First-principles data

* near-interface V_N in a pseudomorphic Al$_{0.25}$Ga$_{0.75}$N/GaN(0001) heterostructure, 1.0 Å into the Al0.25Ga0.75N from interface 1, the Ga face, (0001), of GaN against Al0.25Ga0.75N, total charge +2, reaction: H in the N vacancy → the vacancy + H on a nearby anion: HISS (remark: one path at one site in one model; the products have a lower arrangement; not checked against measurements) backward barrier 0.96 eV, energy difference between final and initial states, E$_f$ − E$_i$ 1.68 eV
* disordered RuO$_2$ layer on Ru(0001), with 3.8 OH per nm² (a model of ruthenium's native oxide), reaction O-H* + HfCl4 → O-HfCl3* + HCl at a full inhibitor layer of acetylacetone (enol) (bound by Hacac + OH* → C5H7O2* + H2O; 2.5 per nm²), supercell area of 1.57 nm²: r2SCAN+rVV10 (remark: not checked against measurements; from a constrained structure, not a true saddle; one patch of a glass that a learned potential made; the true top may be higher) E$_{TS}$ − E(separated reactants) -1.19 eV, activation barrier from the adsorbed state 0.73 eV, change in transition-state energy due to the inhibitor (inhibited − uninhibited, most favorable site on each) 0.16 eV
* gas-phase reaction HfCl4 + HOSiH2OSiH2OH → Hf(OSiH2OSiH2OH)Cl3 + HCl, second reactant: a molecular model of a pair of neighbouring silanols; surface modeled: silica: transition-state theory with Eckart tunneling on PW6B95-D3(BJ)//ωB97X-D3(BJ) (remark: not checked against measurements; a proton relay through the neighboring OH wasn't searched, and can be far lower; another of the model's groups binds in the highest saddle, which may lie too low; overstated, as the saddle lies below the reactants) log₁₀ of the second-order rate constant (cm³ molecule⁻¹ s⁻¹) in the infinite-pressure limit at 100 °C -9.6, log₁₀ of the second-order rate constant (cm³ molecule⁻¹ s⁻¹) in the infinite-pressure limit at 200 °C -10.0, log₁₀ of the second-order rate constant (cm³ molecule⁻¹ s⁻¹) in the infinite-pressure limit at 300 °C -10.9, log₁₀ of the second-order rate constant (cm³ molecule⁻¹ s⁻¹) in the infinite-pressure limit at 400 °C -11.6
* bare W(110) versus amorphous Si$_3$N$_4$ with 4.3 NH$_2$ and 4.3 NH per nm², initial uptake of tricarbonyl(cycloheptatriene)molybdenum after the inhibitor aniline (100 Pa; a layer with a one-molecule gap in each cell wherever it stays), p$_{precursor}$ = 10 Pa: transition-state theory on rev-vdW-DF2//r2SCAN+rVV10 (no better than guessing on published processes) (remark: this method missed its lab check on sticking probabilities; first steps on ideal surfaces, not a film's selectivity; one patch of a glass that a learned potential made; the slab has a lower form; this approach missed its lab check on selectivity; uptake on W(110) may be too high) lg of the substrate-to-substrate uptake rate ratio, W(110) divided by Si$_3$N$_4$, T = 150 °C 15.4, lg of the substrate-to-substrate uptake rate ratio, W(110) divided by Si$_3$N$_4$, T = 250 °C 13.5, lg of the substrate-to-substrate uptake rate ratio, W(110) divided by Si$_3$N$_4$, T = 350 °C 12.2
* an O vacancy with added Cl near the interface of amorphous HfO2 on amorphous In2O3, 5.4 Å into the amorphous HfO2 from interface 1: HISS (remark: one site in one model; a nearby site is lower; a lower state of another sort isn't counted; a lower structure may be missing; not checked against measurements) energy change on passivation, atoms exchanged with Cl$_2$ molecules, Fermi level at midgap of amorphous In$_2$O$_3$ (negative if exothermic) -1.03 eV, passivation reaction energy with HCl as source and 1/2 H$_2$ as by-product, E$_F$ at mid-gap of amorphous In$_2$O$_3$ (negative if exothermic) -0.01 eV
* surface reaction SiHF$_2$_ads → SiF$_2$_ads + H_ads on CoSi(100), Co/Si termination: rev-vdW-DF2 (remark: this method missed its lab check; a stray imaginary mode, so a lower structure may lie near; no saddle was found on the path; the top lies below the separated reactants or products) barrier along the proposed path, relative to the adsorbed reactant 0.18 eV
* diamond (C), N interstitial (N$_{\mathrm{i}}$), most stable configuration of each charge state: DFT (r2SCAN) relaxation volume in charge state 0 10.1 Å3, minimum dE_f/dε over defect orientations for biaxial tensile strain in the (001) plane, charge state 0 -698 meV/%, largest (most positive or least negative) strain derivative of the formation energy among defect orientations, (001) biaxial tension, q = 0 -120 meV/%, strain sensitivity of the defect formation energy under [110] uniaxial tensile stress, signed minimum over orientations (q = 0) -344 meV/%, maximum ∂E$_{form}$/∂ε over orientations, uniaxial tension along [110] with lateral relaxation, charge state 0 -50 meV/%
* Al/Ta co-substituted Pca2₁ Hf$_{0.5}$Zr$_{0.5}$O$_2$ (Al on 3.12% of cation sites, Ta on 3.12% of cation sites), stress-free, one Hf$_{15}$Zr$_{15}$AlTaO$_{64}$ SQS, homogeneous ferroelectric reversal along the tetragonal-mediated path: DFT (LDA) (remark: the same calculation in r2SCAN+rVV10 missed its lab check; real films switch at far lower fields) theoretical intrinsic coercivity from the steepest slope of the polarization-reversal path, forward 12.5 MV/cm, theoretical intrinsic coercivity from the steepest slope of the polarization-reversal path, backward 12.4 MV/cm
* MgO(100) (clean surface), surface Mg atom (bonded to 5 O, and to Br of the adsorbate; 0.1 Å above the adsorbate-free surface's top heavy atom) beside reacted HBr (split into Br (on Mg) and H (on O)), coverage 0.71 × 10¹⁴ cm⁻²: r2SCAN+rVV10 (remark: other products may be lower) minimum Mg–O bond length 2.01 Å, d$_{max}$(Mg–O) 2.33 Å, bond length between surface Mg and adsorbate Br 2.68 Å
* an isolated pair of neutral Y and Cd atoms, lowest electronic state found, head-on collision, by centre-of-mass energy: scalar-relativistic LDA (remark: not checked against measurements) r$_{min}$ at 1 eV 2.296 Å, r$_{min}$ at 3 eV 2.075 Å, r$_{min}$ at 10 eV 1.774 Å, r$_{min}$ at 30 eV 1.482 Å, r$_{min}$ at 100 eV 1.175 Å, r$_{min}$ at 300 eV 0.925 Å
* H-elimination step SiHN(C(CH$_3$)(NCH$_3$))(CH$_3$)(ad) → SiN(C(CH$_3$)(NCH$_3$))(CH$_3$)(ad) + H(ad) on the Ru/Si termination of CsCl-structure RuSi(110): harmonic transition-state theory on optB88-vdW//rev-vdW-DF2 (remark: the same calculation in rev-vdW-DF2 missed its lab check on barriers) lg(k$_{fwd}$/s⁻¹) at 200 °C -3.3, lg(k$_{fwd}$/s⁻¹) at 300 °C -0.8, lg(k$_{fwd}$/s⁻¹) at 400 °C 1.1, log10 of the reverse rate coefficient in s⁻¹ per surface site at 300 °C, for unit coverages of the reacting species 2.1
* F/NH-terminated β-Si$_3$N$_4$(0001) (6.0 F/nm², 6.0 NH/nm²), etch step (*N)SiF3 + *Si-F → *N-*Si + SiF4(g), where the two that stay were already bonded before the step (SiF4 leaving, with a neighbour's F; once the site has reacted with 2 HF), cell area 1.50 nm²: RPBE//r2SCAN+rVV10 (remark: r2SCAN+rVV10 missed its lab check on desorption; the product is barely a minimum) product desorption energy -0.15 eV
* reaction MoHCp(CO)2* → MoH(CO)2* + (Cp)* on Mo(110): harmonic transition-state theory on optB88-vdW//rev-vdW-DF2 (remark: the same calculation in rev-vdW-DF2 missed its lab check on barriers; a lower path, on which other bonds change too, may exist; DFT didn't follow the whole path) lg(k$_{fwd}$/s⁻¹) at 200 °C -6.6, lg(k$_{fwd}$/s⁻¹) at 300 °C -3.1, lg(k$_{fwd}$/s⁻¹) at 400 °C -0.5, log10 of the reverse rate coefficient in s⁻¹ per surface site at 300 °C, for unit coverages of the reacting species -1.2
* amorphous In-Ga-Zn oxide (In:Ga:Zn = 4:1:1), O atom (bonded to 4 In; 2.56 Å from the defect) at interstitial H (charge -1; as H on metal; nearest metals In at 1.8 Å, In at 1.9 Å, Zn at 3.1 Å, In at 3.3 Å and Ga at 3.3 Å): HSE06 on r2SCAN geometries (remark: such values missed their lab check; a learned potential made the glass; usually not the lowest form at this charge) ¹⁷O C_Q -2.65 MHz
* clean Si(100)-p(2×2) with buckled dimers, N atom (bonded to N and C, and to Si of the surface) of intact adsorbed benzotriazole, coverage 0.85 × 10¹⁴ cm⁻²: r2SCAN ΔSCF on r2SCAN+rVV10 geometries (remark: not checked against measurements; less sure, as electrons probably drifted into a level that the hole pulls down) core-level N 1s binding-energy shift (relative to N bonded to N and C in gaseous benzotriazole) 0.87 eV, final-state (screening) part of the N 1s shift (relative to N bonded to N and C in gaseous benzotriazole) -2.38 eV
* NiSi (Pnma), MnP prototype, lattice parameters b < a < c, [010] compression with the remaining stresses relaxed to zero: DFT (r2SCAN) ρv² of the softest acoustic phonon as q → 0 (compressive strain ε = 4%) 17.4 GPa
* Cu2O(100) with 5.6 bridging OH per nm² (a model of copper's native oxide), HfCl4 adsorbed on a full inhibitor layer of bis(dimethylamino)dimethylsilane (bound by SiMe2(NMe2)2 + H* → SiC4H12N* + C2H7N; 1.4 per nm²), 1.43 nm² cell: transition-state theory on HSE06-D3(BJ)//r2SCAN+rVV10 (remark: not checked against measurements; with estimated vibrations) Arrhenius activation energy of molecular desorption at 250 °C 1.69 eV, log10 of the first-order rate constant for molecular desorption in s⁻¹ at 150 °C -2.6, log10 of the first-order rate constant for molecular desorption in s⁻¹ at 250 °C 1.2, log10 of the first-order rate constant for molecular desorption in s⁻¹ at 350 °C 3.8
* aqueous reaction of HF with Si(OH)F$_2$–NHSiH$_3$ (a molecular model of silicon nitride) to cleave the Si–N linkage, 3 added explicit waters, c(etchant) = 1 mol/L, along the associative path: DLPNO-CCSD(T)/CBS//B3LYP-D4 plus ωB97M-V/SMD solvation (remark: this method missed its lab check; the change with temperature is unreliable; ωB97M-V's Si-N barriers are far below those from measured etch rates) log10 of the Eyring rate constant per bond (s⁻¹) at 80 °C and 1 M etchant 4.7
* Ru (Fm$\bar{3}$m), zinc replacing ruthenium at the intrinsic stacking fault on the (111) plane: r2SCAN (VASP) relaxation volume Ω$_{rel}$ in the bulk-like region distant from the fault 0.8 Å3
* dissociation of GeF$_3$ into GeF$_2$ and F in the gas phase: r2SCAN-D4//ωB97X-D3(BJ) (remark: not checked against measurements) BDE at 0 K 3.05 eV
* amorphous In-Ga-Zn oxide (In:Ga:Zn = 5:1:3), O atom (neighbours Ga at 1.86 Å (which has 4 O), In at 2.08 Å (5 O), In at 2.15 Å (6 O); 2.49 Å from the defect) at interstitial H (charge -1; as H on metal; nearest metals In at 1.8 Å, Ga at 2.0 Å, Ga at 2.6 Å, Zn at 2.8 Å and In at 3.4 Å): r2SCAN ΔSCF (remark: not checked against measurements; a learned potential made the glass; usually not the lowest form at this charge; without the cell's charged background, about 0.2 eV higher per unit of positive charge) oxygen 1s core-level binding energy minus its mean value in the film without defects -0.39 eV
* Cu replacing Al at the (101)[010] STGB in θ-CuAl$_2$, antisite coverage of 1 atom per 0.92 nm²: DFT (r2SCAN) (remark: not checked against measurements; a lower structure of the clean boundary exists) minimum segregation energy over all sites, relative to a substitutional site in bulk CuAl$_2$ (negative if bound) -0.54 eV
* Sr–Hf pair (neutral atoms, isolated), head-on impact, CM-frame energies, lowest electronic state obtained: scalar-relativistic PBE0 (remark: not checked against measurements; lacks spin-orbit coupling, which matters here) r$_{min}$ at 1 eV 2.398 Å, r$_{min}$ at 3 eV 2.097 Å, r$_{min}$ at 10 eV 1.777 Å, r$_{min}$ at 30 eV 1.490 Å, r$_{min}$ at 100 eV 1.189 Å
* O/NiAl(110) with 17.3 O atoms nm⁻² adsorbed on the originally clean surface, reaction H2O(g) → O(surface) + H2(g), cell area 0.92 nm²: rev-vdW-DF2//r2SCAN+rVV10 (remark: r2SCAN+rVV10 missed its lab check; a rebuilt layer, which a real surface needn't reach; r2SCAN+rVV10's magnetism here may be an artefact) mean differential reaction energy over the range from zero to this coverage -1.64 eV
* S–Zr pair (neutral atoms, isolated), head-on impact, CM-frame energies, lowest electronic state obtained: scalar-relativistic LDA (remark: not checked against measurements) r$_{min}$ at 1000 eV 0.531 Å, r$_{min}$ at 3000 eV 0.3597 Å
* beta-Ga$_2$O$_3$ (C2/m), oxygen monovacancy (V_O), neutral defect on the three-coordinate oxygen site (two bonds to tetrahedral gallium), at 1×10²⁰ cm⁻³: HSE06 (partly with r2SCAN force constants) + T-matrix and Boltzmann transport (remark: the same calculation in r2SCAN missed its lab check; the longest shear waves are probably too slow; a lower structure may have been missed; this charge state may not be the stable one) average inverse relaxation time for phonon-defect scattering at 1 THz 0.15 ns⁻¹
* Al (Fm$\bar{3}$m), Cu_Al at the (111) CTB: r2SCAN (VASP) relaxation volume Ω$_{rel}$ in the bulk-like region distant from the fault -5.0 Å3
* SiPh(OMe)3 adsorbed on bare W(110), coverage 0.67 per nm², intact: r2SCAN+rVV10 net Bader charge of the adsorbate -1.39 e, change in surface work function due to the adsorbate -1.52 eV
* In at the Σ5 (310)[001] symmetric tilt grain boundary in fcc Cu, substituting for Cu 1.1 Å from the boundary plane, one solute atom per 0.81 nm²: DFT (r2SCAN) (remark: this method missed its lab check) segregation energy relative to a substitutional site in bulk Cu (negative = favorable segregation) -0.31 eV
* CF$_3$ adsorbed on the α-cristobalite SiO$_2$ (101) surface with 2.4 OSiMe3 nm⁻² and 2.4 OH nm⁻², molecular adsorption, coverage 0.61 nm⁻²: rev-vdW-DF2//r2SCAN+rVV10 (remark: not checked against measurements; one of several forms of this termination; at best metastable, as a reacted form is lower in r2SCAN+rVV10) ΔE$_{ads}$ (negative means binding) -0.21 eV
* amorphous Ga-Zn oxide (Ga:Zn = 5:1), O atom (bonded to 4 Ga; to 3 Ga without the defect; 2.63 Å from the defect) at an O vacancy holding one H (charge +1; as H on metal; the missing O was bonded to 3 Ga; nearest metals Ga at 1.7 Å, Ga at 1.8 Å, Ga at 2.2 Å, Ga at 3.5 Å and Ga at 3.5 Å): DFT (r2SCAN) (remark: such values missed their lab check; a learned potential made the glass) ¹⁷O C_Q 2.93 MHz, η$_Q$ 0.51
* gas-phase reaction Mo(PF3)6 → Mo(PF3)5 + PF3: a collision-limit estimate on PBE0-D3(BJ) with Lindemann falloff (remark: not checked against measurements) log10 of an upper bound on the rate constant in s⁻¹ at 300 °C, in 100 Pa of N$_2$ 3.7